With ωB97X-D3(BJ), we obtain for gaseous AlMe2(NEt2)⁻ (doublet, anion of: (diethylamido)dimethylaluminium) (remark: the ion is at best metastable) a zero-point energy of 5.687 eV.

Calculations on one He atom in amorphous BN with sp² bonding with rev-vdW-DF2 on r2SCAN+rVV10 geometries (remark: not checked against measurements; the glass is a bond-switching model) yield a barrier to permeation (highest point of the easiest path through the glass, relative to the free gas, median over 5 cells) of 0.92 eV and a barrier to diffusion (highest point of the easiest path through the glass, relative to the lowest site, median over 5 cells) of 0.99 eV.

Calculations on the aqueous half-reaction [RuO2F3(H2O)]⁻ + 2 H⁺ + 2 e⁻ ⇌ [RuF3(OH)2(H2O)]⁻ with LC-ωPBE-D3(BJ)/SMD//B3LYP-D4 with no outer waters (remark: the same calculation in ωB97M-V/SMD missed its lab check; the method's mean absolute error on like measurements is 0.44 V) yield a standard reduction potential vs SHE of 1.46 V.

With r2SCAN ΔSCF on r2SCAN+rVV10 geometries, we obtain for a Cl atom (bonded to Si of the surface) of the adsorbed product of the step MoO2Cl2 → MoO2Cl* + Cl* on bare Si(100), with buckled dimers (p(2×2)) (coverage 0.85 per nm²) (remark: its lab check passed, but had no case like this; the product may have lower forms; less sure, as electrons probably drifted into a level that the hole pulls down) a core-level Cl 2p3/2 binding energy (from the vacuum level of the adsorbate-free surface, calibrated to one measured line) of 204.00 eV.

Calculations on an In atom (neighbours O at 2.08, 2.08, 2.09, 2.10 and 2.26 Å; nearest metal Ga at 3.29 Å; 6.06 Å from the defect) at an O vacancy holding one H (charge 0; as H on metal; the missing O was bonded to 2 In and 1 Ga; nearest metals Ga at 1.8 Å, In at 2.3 Å, In at 2.6 Å, In at 3.7 Å and In at 3.7 Å) in amorphous InGaO_x (In/Ga = 1/1) with HSE06 on r2SCAN geometries (remark: not checked against measurements; a learned potential made the glass; it may ionize in a larger cell; this method's Ga and In couplings were 30 to 70% too small in two measured radicals; the isotropic part lacks core polarization; this form is never the stable one in HSE06) yield an isotropic ¹¹⁵In hyperfine coupling of 91.0 MHz, a principal ¹¹⁵In hyperfine value (smallest in size) of 89.0 MHz, a principal ¹¹⁵In hyperfine value (middle in size) of 89.0 MHz and a principal ¹¹⁵In hyperfine value (largest in size) of 94.0 MHz.

With r2SCAN on HSE06 geometries, we obtain for interstitial Fe in 4H-SiC (4H polytype, charge -1, spin 1/2, about C1 symmetry, nucleus: C with 4 Si at 1.80 to 2.03 Å and 1 Fe at 1.98 Å, 1.98 Å from the atom with the most spin) a net spin on the atom (in its Voronoi cell) of 0.059 electrons.

Calculations on the gas-phase reaction Nb(nPr)Cl4 → NbCl4 + nPr with PBE0-D3(BJ) (remark: not checked against measurements) yield a bond dissociation enthalpy at 298 K of 150.9 kJ/mol and a reaction entropy at 298 K and 1 bar of 197 J/(mol K).

With r2SCAN+rVV10, we obtain for ethanol adsorbed on amorphous SiO2 with 4.1 OH per nm² (1.45 nm² cell) (remark: one patch of a glass that a learned potential made; the slab has a lower form) a change in the cell's dipole moment on adsorption (positive if its positive end points outward) of 0.08 e Å, a zero-point correction to the adsorption energy of 0.07 eV and a harmonic entropy of adsorption (250 °C, 1 bar) of -166 J/(mol K).

With ωB97M-V//r2SCAN+rVV10, we obtain for SiH2(NEt2)2 adsorbed on amorphous InGaZnO4 with 6.9 OH per nm² (coverage 0.43 per nm², reacted: SiC8H23N2 (with H from the surface, on Ga and O)) (remark: not checked against measurements; one small patch, and a learned potential made the glass; the surface is metastable, as it has a lower form; other products may be lower) a reactive adsorption energy from the gas (negative if exothermic) of -2.23 eV.

With r2SCAN, we obtain for a Ga atom (neighbours O at 1.83, 1.91, 1.91, 1.92 and 2.15 Å; nearest metal Ga at 2.96 Å; 4.05 Å from the defect) at an O vacancy (charge +1; the missing O was bonded to 3 Ga; nearest metals Ga at 1.7 Å, Ga at 2.0 Å, Ga at 2.3 Å, Ga at 3.1 Å and Ga at 3.2 Å) in glassy Ga2O3 (remark: a learned potential made the glass; this form is never the stable one in HSE06) a net s spin on the atom (in its PAW sphere) of 0.002 electrons, a net p spin on the atom (in its PAW sphere) of 0.002 electrons and a net d spin on the atom (in its PAW sphere) of 0.001 electrons.

With HSE06, we obtain for an O vacancy near the interface of amorphous Al2O3 on amorphous InGaZnO4 (2.0 Å into the amorphous Al2O3 from interface 1, at a site bonded to 2 Al + 1 In, Fermi level at the VBM of amorphous InGaZnO4, against O2 molecules) (remark: one site in one model; a lower structure may be missing; not checked against measurements) a formation energy (charge +2) of -1.11 eV.

Calculations on P at the coincidence interface of Rh(111) with Al-terminated α-Al2O3(0001) (substituting for Rh 3.2 Å from the interface plane, one solute atom per 0.75 nm², matched at 3:1 surface cells, rotated by 30°, Al2O3 strained by -2.2% and -2.2%) with r2SCAN (remark: not checked against measurements; an idealized interface, with no sites tried inside the Al2O3; the cell's two interfaces act on each other across the thin layer; the host has moments that may be an artifact) yield a segregation energy from a substitutional site in bulk Rh (negative if bound) of -0.33 eV.

With ωB97M-V/SMD//B3LYP-D4 with no outer waters, we obtain for the water-solvated [WO2(C9H6NO)(OH)(H2O)] complex (distorted octahedral, singlet, ligand bound by 1 phenolic O and 1 ring N; ligand, in any protonation state: 8-hydroxyquinolinate) a Wiberg bond order from W to the ligand's phenolic O of 0.61, a Wiberg bond order from W to the ligand's ring N of 0.29, a lowest Wiberg bond order from W to oxo of 1.61, a highest Wiberg bond order from W to oxo of 1.68, a Wiberg bond order from W to hydroxide of 0.80 and a Wiberg bond order from W to water of 0.19.

Calculations on interstitial B in C [Fd-3m] (ground-state configuration in each charge state) with HSE06 yield a change in formation energy at a hydrostatic volume change of -1.5% (charge +1, Fermi level at the valence band top) of 482 meV, a change in formation energy at a hydrostatic volume change of +1.5% (charge +1, Fermi level at the valence band top) of -471 meV, a change in formation energy at -2% biaxial strain in the (001) plane in the most favourable orientation (charge +1, Fermi level at the valence band top) of 810 meV, a change in formation energy at +2% biaxial strain in the (001) plane in the most favourable orientation (charge +1, Fermi level at the valence band top) of -1086 meV, a change in formation energy at -1% strain under uniaxial stress along [110] in the most favourable orientation (charge +1, Fermi level at the valence band top) of 162 meV and a change in formation energy at +1% strain under uniaxial stress along [110] in the most favourable orientation (charge +1, Fermi level at the valence band top) of -292 meV.

Calculations on vacancy-compensated Sc-doped HfO2 in the antipolar Pbca structure, 12.5% Sc on cation sites, 3.12% V_O on O sites (unstressed, disorder represented by a single Hf28Sc4O62 quasirandom cell) with PBEsol (remark: not checked against measurements) yield a shortest edge of the pseudocubic cell of 5.000 Å, a middle edge of the pseudocubic cell of 5.062 Å and a longest edge of the pseudocubic cell of 5.204 Å.

With transition-state theory on optB88-vdW//r2SCAN+rVV10, we obtain for the reaction Ru(CO)3(tmm·H)* + H2 → RuH(CO)3* + tmm·H2 on a-Ta2O5 (4.7 OH/nm²) after the reaction O-H* + Ru(tmm)(CO)3 → O-Ru(CO)3(tmm·H)* (1.27 nm² slab cell, gas phase at 10 Pa) (remark: not checked against measurements; one patch of a glass that a learned potential made; the slab has a lower form; with estimated vibrations) a log10 of the net rate per site in s⁻¹, ignoring competing reactions (150 °C) of -10.8, a log10 of the net rate per site in s⁻¹, ignoring competing reactions (250 °C) of -8.2, a log10 of the net rate per site in s⁻¹, ignoring competing reactions (350 °C) of -6.4 and a log10 of the net rate per site in s⁻¹, ignoring competing reactions (450 °C) of -5.1.

Calculations on the gas-phase ion-pair formation e⁻ + Ga(iPr)3 → Ga(iPr)2⁺ + iPr⁻ + e⁻ with r2SCAN-D4//ωB97X-D3(BJ) (remark: not checked against measurements) yield a thermochemical threshold energy at 0 K of 8.59 eV.

With r2SCAN, we obtain for V_O + S near the interface of a-HfO2 on a-InGaZn4O7 (0.6 Å into the a-InGaZn4O7 from interface 1) (remark: one site in one model; the glass itself may hold the carrier; includes a wider rearrangement of the stack; the same calculation in HSE06 missed its lab check) a transition level above valence band of amorphous InGaZn4O7 (+2/0) of 1.02 eV.

Calculations on a Ni-for-Al substitution in ZrAl3 [I4/mmm] (Wyckoff position 4c (Al), D0_23 phase) with RPBE + defect scattering theory (remark: not checked against measurements; may not be converged with the cell's size) yield a residual resistivity in the dilute limit (averaged over directions) of 13.4 μΩ cm per at.%.

Calculations on the gas-phase reaction Al(N(CH3)2)2(Me-amd) → AlH(N(CH3)2)(Me-amd) + CH3NCH2 (Me-amd: N,N'-dimethylacetamidinate) with RPBE//PBE0-D3(BJ) (remark: the same calculation in ωB97M-V missed its lab check on main-group barriers) yield an activation enthalpy at 298 K (one step) of 192.6 kJ/mol.

With PBEsol, we obtain for Au2LaSi2 [I4/mmm] (geometry optimized at the r²SCAN level) a ballistic conductance per area (across the (001) plane) of 0.441 ×10¹⁵ S/m², a ballistic conductance per area (across the (100) plane) of 0.429 ×10¹⁵ S/m², a ballistic conductance per area (across the (110) plane) of 0.423 ×10¹⁵ S/m², a ballistic conductance per area (across the (101) plane) of 0.434 ×10¹⁵ S/m² and a ballistic conductance per area (across the (111) plane) of 0.428 ×10¹⁵ S/m².

With HSE06 ΔSCF on r2SCAN+rVV10 geometries, we obtain for a C atom (in C12H33HfN4; bonded to 2 H, N and C; C-N 1.48 Å, C-C 1.52 Å) of reacted Hf(NEtMe)4 (turned into C12H33HfN4 (with H from the slab, on O)) on amorphous Al2O3 bearing 7.2 OH groups per square nanometer (at a coverage of 0.45/nm²) (remark: not checked against measurements; one small patch, and a learned potential made the glass; the surface is metastable, as it has a lower form; other products may be lower) a core-level C 1s binding-energy shift (relative to C bonded to 2 H, N and C in gaseous Hf(NEtMe)4) of 0.47 eV.

With binary-encounter-Bethe (BEB) theory on Hartree-Fock orbitals with an ωB97M-V threshold, we obtain for gaseous AlMe2(CH2tBu) (name: dimethyl(neopentyl)aluminium) (remark: not checked against measurements) an electron-impact ionization rate coefficient (Maxwellian electrons, kT = 2 eV) of 4.5e-16 m³/s, an electron-impact ionization rate coefficient (Maxwellian electrons, kT = 3 eV) of 3.9e-15 m³/s, an electron-impact ionization rate coefficient (Maxwellian electrons, kT = 5 eV) of 2.7e-14 m³/s and an electron-impact ionization rate coefficient (Maxwellian electrons, kT = 10 eV) of 1.5e-13 m³/s.

With PBEsol, we obtain for diffusion of the Si vacancy along the coincidence interface of Si-terminated CoSi2(111) with Si-terminated 3C-SiC(111) (9:13 coincidence cell, rotation angle 13.9°, SiC strained by 1.5% and 1.5%) (remark: the same calculation in r2SCAN missed its lab check; an idealized interface) a segregation energy from the same defect in bulk CoSi2 (negative if bound) of -0.84 eV.

Calculations on an isolated pair of neutral Xe and Hf atoms (lowest electronic state found, relative to the separate atoms) with scalar-relativistic CCSD(T) (remark: not checked against measurements; lacks spin-orbit coupling, which matters here) yield an interaction energy (1.2 Å apart) of 140.9 eV, an interaction energy (1.3 Å apart) of 97.96 eV, an interaction energy (1.4 Å apart) of 68.49 eV, an interaction energy (1.5 Å apart) of 47.72 eV, an interaction energy (1.6 Å apart) of 33.57 eV and an interaction energy (1.8 Å apart) of 16.90 eV.

With LAK ΔSCF on r2SCAN geometries, we obtain for the O atom (of those within 4 Å) whose 1s level changes most at interstitial H (charge -1) in amorphous In-Ga-Zn oxide (In:Ga:Zn = 2:2:1) (remark: not checked against measurements; a learned potential made the glass; some sites aren't minima in HSE06; some sites include a lasting rearrangement of the glass; most sites probably have a lower form) a scatter (1σ) of the core-level O 1s binding-energy shift (over 32 sites) of 0.45 eV.

Calculations on loss of F⁺ from gas-phase ZrHF2⁺ leaving neutral ZrHF with ωB97M-V//ωB97X-D3(BJ) (remark: not checked against measurements) yield a dissociation energy at 0 K of 16.68 eV.

Calculations on ZrSi2(011) surface [Cmcm] (outer planes as cut: Zr/Si/Si/Zr at depths of 0.0/0.2/0.6/0.8 Å, axes: 3.7 × 14.8 × 3.7 Å) with rev-vdW-DF2 (remark: not checked against measurements) yield a work function of 3.9 eV. When ZrSi2 (Cmcm) is measured, the work function is 3.9 eV (approximate mid-value of reported values).

Calculations on a Cl atom (bonded to Si of the surface) of reacted Cl2 (split into Cl (on Ge) and Cl (on Si)) on Si0.5Ge0.5(100)-(2×1), with one H on each dimer atom (coverage 0.82 per nm²) with r2SCAN ΔSCF on r2SCAN+rVV10 geometries (remark: one random arrangement of the alloy; other products may be lower) yield a core-level Cl 2p3/2 binding energy (from the vacuum level of the adsorbate-free surface, calibrated to one measured line) of 203.83 eV.

Calculations on MoBr4 adsorbed on Mo/Si-terminated tetragonal MoSi2(110) with optB88-vdW//rev-vdW-DF2 (remark: the same calculation in rev-vdW-DF2 missed its lab check) yield an adsorption energy (negative if bound) of -5.34 eV and a formation energy (against Mo(s), HBr(g) and H2(g)) of -6.51 eV.

With RPBE//rev-vdW-DF2, we obtain for WC-type RuC (remark: not checked against measurements; has imaginary modes) a harmonic free energy of formation at 200 °C of 0.581 eV/atom, a harmonic free energy of formation at 300 °C of 0.574 eV/atom and a harmonic free energy of formation at 400 °C of 0.567 eV/atom.

Calculations on the gas-phase ion-pair formation e⁻ + SeH(NMe2) → SeH⁻ + NMe2⁺ + e⁻ with B2GP-PLYP-D3(BJ)//ωB97X-D3(BJ) (remark: not checked against measurements; a ground state's spin is unsure; the ion is taken intact, though it has a lower isomer) yield a thermochemical threshold energy at 0 K of 8.75 eV.